Relaxed structures from a DFT study of C on Si's site near the interface of SiO2 on 4H-SiC(1-100)

They can include metastable forms and reference structures, such as a clean host or a free molecule. Learned potentials proposed many of the starting structures, and made any amorphous part.

A periodic cell (C161H8O138Si223, charge -2), relaxed in HSE06:
530
Lattice="12.3112 10.0772 0 -12.3112 10.0772 0 -0.1149 0.7693 25.09" pbc="T T T"
Si -4.679 5.166 0.189
Si 4.533 5.277 0.19
C -4.537 7.073 0.202
C 7.772 7.069 0.215
C -7.697 7.195 0.167
C 1.497 7.187 0.244
C 4.616 7.191 0.168
H -9.268 10.033 0.195
H 3.046 10.027 0.181
Si -4.68 15.24 0.204
Si 4.533 15.359 0.182
Si 1.485 5.297 0.336
Si 1.486 15.372 0.329
C 1.498 17.262 0.253
Si -1.555 5.143 0.371
C -1.56 7.035 0.375
Si -1.557 15.222 0.376
C -1.561 17.114 0.386
Si 3.033 2.786 1.146
C -3.154 4.541 1.14
Si -9.247 7.764 1.146
Si -6.137 7.772 1.065
Si 3.065 7.762 1.139
Si 6.175 7.768 1.069
Si 6.105 12.768 1.146
Si 3.035 12.864 1.128
C -3.154 14.618 1.148
C -6.232 14.653 1.067
C 6.082 14.655 1.054
Si -0.006 2.649 1.181
Si -3.116 2.696 1.244
C -0.004 4.536 1.192
C 3.041 4.68 1.201
Si -3.09 7.756 1.208
Si -0.023 7.76 1.193
Si 9.222 7.755 1.219
C -9.26 9.631 1.217
C -0.071 9.639 1.208
C 3.053 9.631 1.205
C -6.138 9.655 1.179
C -3.115 9.653 1.198
C 6.179 9.653 1.174
C 9.204 9.652 1.202
Si -0.01 12.726 1.172
Si -6.211 12.769 1.159
Si -3.122 12.773 1.246
C -0.002 14.613 1.189
C 3.043 14.757 1.192
Si -0.022 17.837 1.202
C -0.065 19.716 1.216
Si -7.713 10.281 2.044
Si 1.508 10.272 2.05
Si 4.602 10.281 2.031
C -7.755 12.179 2.022
C 1.538 12.165 2.033
C 4.559 12.181 2.006
C -1.559 2.081 2.087
C 1.537 2.087 2.051
Si -10.802 10.272 2.066
Si -4.642 10.268 2.109
Si -1.583 10.264 2.11
Si 7.674 10.267 2.105
Si 10.734 10.263 2.117
C -4.674 12.163 2.083
C -1.562 12.158 2.08
C 7.639 12.163 2.074
Si -6.195 5.219 2.88
Si -3.127 5.212 2.925
Si 6.115 5.217 2.889
C -6.157 7.118 2.86
C -0.02 7.102 2.949
C 3.06 7.14 2.924
C 6.156 7.117 2.863
Si -3.127 15.289 2.933
C 3.061 17.218 2.929
Si -0.022 5.201 2.963
Si 3.051 5.252 2.963
C -3.1 7.108 2.954
Si -0.02 15.28 2.961
Si 3.053 15.331 2.956
C -3.096 17.185 2.965
C -0.017 17.18 2.957
Si -1.561 2.703 3.849
Si 1.521 2.707 3.836
C -4.664 4.596 3.804
C -1.58 4.591 3.821
C 4.59 4.602 3.814
Si -4.644 7.737 3.822
Si -1.56 7.732 3.842
Si 1.518 7.747 3.83
Si 7.669 7.735 3.825
Si -7.702 7.755 3.796
Si 4.61 7.753 3.79
C -10.803 9.636 3.839
C -7.711 9.642 3.82
C 1.507 9.636 3.822
C 4.602 9.643 3.806
Si -7.737 12.788 3.816
Si -4.659 12.784 3.844
Si -1.564 12.782 3.841
Si 1.522 12.786 3.816
Si 4.577 12.789 3.801
Si 7.656 12.784 3.833
C -4.665 14.672 3.811
C -1.577 14.67 3.822
C 1.522 14.676 3.844
C 4.592 14.68 3.808
Si 1.521 17.827 3.841
C 1.518 4.597 3.851
C -4.641 9.625 3.859
C -1.572 9.621 3.86
C 7.675 9.624 3.855
C 10.746 9.622 3.869
Si -1.555 17.81 3.853
Si -0.022 0.186 4.743
C -0.021 2.082 4.722
Si -9.257 10.264 4.723
Si -6.186 10.267 4.727
Si -3.105 10.26 4.742
Si -0.025 10.263 4.723
Si 3.054 10.263 4.7
Si 6.129 10.265 4.714
Si 9.209 10.26 4.743
C -9.26 12.159 4.717
C -6.198 12.16 4.704
C -3.106 12.157 4.715
C -0.02 12.16 4.701
C 3.051 12.16 4.696
C 6.116 12.16 4.689
C 9.201 12.157 4.712
Si -4.653 5.229 5.589
Si -1.574 5.224 5.602
Si 1.51 5.225 5.627
Si 4.59 5.228 5.593
C -7.711 7.127 5.579
C -4.646 7.121 5.594
C -1.568 7.115 5.607
C 1.513 7.12 5.605
C 4.601 7.125 5.57
C 7.67 7.118 5.595
Si -4.654 15.303 5.598
Si -1.569 15.305 5.602
Si 1.514 15.309 5.619
Si 4.592 15.309 5.588
C -1.557 17.195 5.619
C 1.518 17.202 5.617
Si -0.028 2.703 6.502
C -3.112 4.597 6.475
C -0.042 4.593 6.494
C 3.057 4.597 6.5
Si -9.249 7.749 6.499
Si -3.106 7.745 6.494
Si -0.033 7.74 6.497
Si 3.06 7.741 6.48
Si 6.133 7.745 6.48
Si -6.18 7.751 6.485
C -9.26 9.635 6.497
C -6.183 9.637 6.494
C -3.099 9.632 6.505
C -0.027 9.629 6.489
C 3.049 9.632 6.471
C 6.132 9.633 6.478
C 9.215 9.632 6.504
Si -9.264 12.783 6.496
Si -6.193 12.784 6.478
Si -3.099 12.783 6.489
Si -0.026 12.787 6.473
Si 3.047 12.787 6.469
Si 6.125 12.784 6.46
Si 9.206 12.783 6.486
C -6.195 14.671 6.471
C -3.103 14.672 6.475
C -0.032 14.677 6.487
C 3.058 14.678 6.495
C 6.12 14.673 6.465
Si -3.101 17.821 6.499
Si -0.024 17.825 6.52
C -0.022 19.712 6.513
C -4.644 12.158 7.343
C 1.502 12.16 7.345
C 4.589 12.157 7.32
C 7.661 12.159 7.344
C -1.573 2.087 7.375
C 1.508 2.082 7.38
Si -10.797 10.268 7.408
Si -7.723 10.271 7.386
Si -4.641 10.267 7.38
Si -1.555 10.265 7.389
Si 1.509 10.264 7.368
Si 4.588 10.259 7.352
Si 7.673 10.264 7.371
Si 10.751 10.267 7.406
C -7.723 12.163 7.36
C -1.548 12.162 7.367
C 6.14 7.117 8.241
Si -6.195 15.301 8.248
Si 6.118 15.309 8.238
Si -3.11 5.23 8.258
Si -0.053 5.218 8.279
Si 3.057 5.219 8.293
C -6.175 7.125 8.25
C -3.108 7.123 8.264
C -0.048 7.113 8.267
C 3.058 7.116 8.255
Si -3.101 15.306 8.259
Si -0.036 15.311 8.272
Si 3.058 15.31 8.287
C -3.098 17.199 8.266
C -0.028 17.204 8.298
C 3.064 17.204 8.281
C -4.661 4.599 9.091
C 1.49 4.582 9.132
Si 1.502 7.739 9.124
Si 4.614 7.724 9.141
C -7.72 9.639 9.15
C -4.632 9.638 9.149
C 1.501 9.626 9.136
C 4.592 9.611 9.107
C 7.678 9.634 9.132
Si -7.727 12.792 9.137
Si -4.636 12.793 9.109
Si 1.493 12.774 9.118
Si 4.592 12.783 9.076
Si 7.66 12.786 9.116
C -4.655 14.676 9.079
C 1.497 14.669 9.145
Si -1.573 2.708 9.164
Si 1.496 2.689 9.171
C -1.599 4.604 9.188
C 4.604 4.601 9.194
Si -1.582 7.741 9.178
Si 7.674 7.748 9.151
Si -7.694 7.754 9.162
Si -4.641 7.754 9.155
C -10.799 9.647 9.188
C -1.549 9.63 9.161
C 10.754 9.637 9.176
Si -1.54 12.79 9.151
C -1.563 14.68 9.169
C 4.607 14.676 9.167
Si -1.582 17.829 9.195
Si 1.521 17.84 9.178
C 3.053 12.111 9.897
C 6.106 12.149 9.941
Si 3.058 10.205 10.004
Si -6.179 10.285 10.015
Si -3.085 10.275 10.032
Si 6.126 10.265 9.976
Si 9.212 10.269 10.049
C -9.247 12.176 10.02
C -6.173 12.162 9.965
C -3.085 12.153 9.956
C 9.183 12.154 10.005
C -0.057 2.099 10.052
Si -9.25 10.277 10.079
Si -0.02 10.261 10.072
C -0.006 12.167 10.084
Si -0.031 20.361 10.108
Si -4.671 5.236 10.842
Si -4.651 15.312 10.841
Si 1.457 5.225 10.885
C -7.648 7.131 10.944
C -4.64 7.14 10.935
C 1.484 7.116 10.869
C 4.648 7.107 10.917
C 7.673 7.136 10.921
Si 1.489 15.325 10.917
Si -1.604 5.238 11.001
Si 4.657 5.217 11.029
C -1.608 7.137 10.982
Si -1.577 15.327 10.97
Si 4.648 15.309 10.983
C -1.605 17.221 10.992
C 1.528 17.22 10.952
Si 3.033 12.769 11.59
Si 3.064 7.615 11.747
C 6.126 9.68 11.724
Si 6.063 12.74 11.701
Si -6.178 12.8 11.713
Si -3.069 12.76 11.719
C -3.151 14.635 11.7
C 3.037 14.66 11.73
C -3.205 4.554 11.77
C 2.986 4.657 11.796
Si -0.029 7.736 11.788
Si -6.138 7.838 11.837
Si 6.15 7.807 11.798
C 3.065 9.518 11.785
C -6.169 9.716 11.785
C -3.075 9.686 11.82
C 9.208 9.685 11.832
Si 9.199 12.747 11.783
Si -9.348 12.799 11.82
Si 3.117 17.818 11.811
Si -0.04 17.852 11.821
Si 0.006 2.696 11.895
C -0.066 4.615 11.859
Si -3.135 7.817 11.859
C -9.217 9.619 11.856
C -0.017 9.606 11.864
Si -0.007 12.822 11.9
C 6.202 14.62 11.85
C -6.055 14.65 11.877
C -0.038 14.719 11.904
Si -3.158 17.881 11.889
C -0.035 19.702 11.9
C 1.514 2.03 12.61
Si 4.585 10.254 12.624
C 1.615 12.11 12.627
C -4.619 12.212 12.588
C 4.505 12.152 12.561
C 7.59 12.179 12.627
C -7.717 12.276 12.644
C -1.591 2.078 12.683
Si 1.571 10.198 12.667
Si -10.765 10.322 12.721
Si 7.631 10.299 12.673
Si -7.704 10.37 12.718
Si -4.63 10.355 12.662
C -1.565 12.151 12.672
Si -1.537 10.286 12.768
Si 10.745 10.288 12.795
O -3.528 15.165 12.976
O -3.617 4.933 13.13
O 3.089 6.712 13.134
C 2.892 5.304 13.207
O 3.299 16.99 13.237
O -0.009 7.043 13.276
O -0.095 17.16 13.308
O 6.273 7.531 13.413
Si 2.986 15.404 13.435
Si 0.186 5.435 13.518
O -5.918 7.521 13.462
O -3.332 7.565 13.491
Si 7.155 14.513 13.51
O -3.391 17.661 13.51
Si -5.017 14.591 13.621
Si 0.069 15.568 13.599
H -1.622 2.482 13.703
H -1.675 12.56 13.684
O -4.434 12.991 13.783
O 1.719 5.094 13.917
O 2.115 12.587 13.909
O 7.306 12.903 13.863
O 3.88 4.777 13.973
H 4.63 9.82 14.032
H -7.642 9.9 14.118
Si 3.754 12.837 14.091
Si -7.81 13.338 14.148
O -10.635 9.62 14.198
O -4.663 9.738 14.178
O 1.728 9.687 14.194
O 7.541 9.659 14.157
O 1.557 15.312 14.165
Si 7.563 7.998 14.337
Si -4.638 8.113 14.32
O -1.46 9.827 14.346
O 3.992 14.459 14.307
O 10.767 9.844 14.382
O -6.39 13.928 14.714
O -0.736 5.024 14.784
O -0.91 15.136 14.806
O -5.057 15.699 14.822
O -5.656 5.111 14.859
O 4.188 12.124 15.445
O -8.479 12.533 15.363
Si 1.794 8.941 15.624
Si 1.673 19.024 15.642
O 2.806 7.677 15.69
O 2.693 17.755 15.765
O -4.641 7.828 15.914
O 0.259 8.502 15.94
Si -1.093 9.401 15.868
Si -1.197 19.476 15.904
O 7.542 7.917 15.951
O 0.148 18.566 15.964
Si -6.118 15.087 16.078
O 5.146 6.316 16.215
Si -1.004 4.649 16.329
O -1.314 3.063 16.437
O -1.269 13.146 16.45
Si -0.964 14.735 16.369
Si 6.06 15.232 16.356
O 5.008 16.466 16.408
O -2.331 8.672 16.58
O -2.418 18.742 16.636
Si 4.076 7.399 16.692
O -10.126 10.048 16.728
O 2.339 10.041 16.695
Si -8.376 7.52 16.798
O -0.773 10.669 16.798
O 11.465 10.666 16.839
O -2.309 5.387 16.919
Si 4.219 12.845 16.888
Si -8.248 13.065 16.885
O 5.483 13.826 16.911
O 4.681 8.924 16.974
O -7.752 9.034 16.994
O -6.945 13.95 17.049
O 2.975 13.852 17.119
O 0.475 14.962 17.131
O -4.866 15.073 17.141
O -2.159 15.495 17.119
O 2.852 4.01 17.191
O 0.312 4.946 17.25
Si -3.774 8.343 17.219
Si 8.427 8.331 17.235
O -4.995 5.324 17.314
Si -0.635 2.019 17.468
Si -0.604 12.087 17.468
Si 3.672 10.044 17.625
Si -8.781 10.17 17.622
O 0.908 2.433 17.701
O 0.942 12.462 17.74
O -8.241 11.681 17.751
Si 1.547 13.959 17.839
Si 1.437 3.958 17.895
O 4.257 11.548 17.863
Si -3.575 15.522 17.923
Si -3.552 5.513 17.95
O -4.508 9.614 17.967
O 7.738 9.618 18.008
O 3.397 6.995 18.13
O 3.282 17.199 18.232
O -3.583 7.12 18.304
O -3.766 17.128 18.263
O -1.27 2.161 18.946
O -1.277 12.203 18.926
O -3.44 4.345 19.096
O 3.27 9.491 19.097
O -9.092 9.643 19.131
O -3.446 14.429 19.149
O 1.704 4.311 19.442
O 1.825 14.392 19.372
Si 3.388 7.912 19.46
Si -8.969 8.077 19.535
Si -4.282 10.2 19.496
Si 7.981 10.198 19.52
O -2.713 9.787 19.639
O 9.554 9.799 19.661
O -4.422 11.85 19.785
O 7.847 11.865 19.782
O 4.823 7.695 20.164
O -7.51 7.829 20.173
O 2.09 7.54 20.343
O -0.588 8.181 20.342
Si -3.762 13.325 20.304
Si 8.525 13.333 20.283
O 2.077 17.78 20.445
O -0.625 18.26 20.367
Si -1.066 2.173 20.549
O -5.289 9.321 20.475
O 6.982 9.313 20.502
Si -1.035 12.251 20.523
Si -1.617 9.385 20.748
Si -1.661 19.462 20.763
Si 1.147 4.339 20.942
Si 1.212 14.43 20.862
Si 0.646 7.353 21.037
O 0.182 13.194 21.007
O 0.436 15.85 21.037
O -2.455 2.797 21.084
O 0.129 3.097 21.112
O 0.369 5.757 21.124
Si 6.099 8.042 21.076
Si -6.207 8.095 21.078
O -0.768 10.738 21.051
O 11.502 10.734 21.066
O -2.414 12.868 21.087
Si 0.625 17.46 21.061
O -5.395 6.697 21.253
O 6.951 6.674 21.274
O 7.762 14.288 21.396
O -4.522 14.248 21.45
O 2.403 4.133 21.983
O -2.597 8.971 21.958
O 9.675 8.965 21.971
O 2.428 14.23 21.952
Si -4.521 5.66 22.154
Si -4.502 15.709 22.178
O -3.079 6.432 22.346
O -3.063 16.49 22.382
O 0.694 7.935 22.531
O 5.475 8.325 22.536
O -6.809 8.371 22.547
O 0.641 17.984 22.579
Si -2.919 7.887 23.075
O -9.369 8.979 23.14
Si -2.934 17.956 23.091
O 2.952 9.009 23.15
Si 2.736 4.507 23.519
Si 2.739 14.594 23.498
Si -7.832 8.941 23.634
Si 4.489 8.932 23.63
O -4.991 5.471 23.711
Si 1.421 8.808 23.652
O -11.538 10.305 23.709
O 0.762 10.309 23.703
O 4.998 10.489 23.748
O -4.989 15.537 23.732
Si 1.412 18.873 23.662
O 4.087 5.415 23.774
O -7.346 10.506 23.766
O 4.088 15.505 23.762
O 1.456 5.424 23.932
O -4.286 8.242 23.923
O 8.007 8.232 23.933
O -1.821 10.945 23.918
O 10.506 10.946 23.921
O -4.665 10.979 23.887
O 7.665 10.978 23.885
O 1.457 15.503 23.921
H -1.62 5.496 24.05
O -1.642 8.096 24.057
H -1.619 15.575 24.056
O -1.66 18.188 24.071
Si -0.318 1.038 24.592
O 2.857 3.263 24.592
Si -0.331 11.116 24.585
Si -6.138 11.2 24.581
Si 6.19 11.193 24.574
Si -3.243 11.285 24.627
Si 9.084 11.284 24.629
O 2.862 13.348 24.571
O -0.083 2.654 24.793
O -0.094 12.732 24.782
O -6.35 12.806 24.77
O 5.971 12.8 24.759
O -3.231 12.905 24.835
O 9.095 12.904 24.834
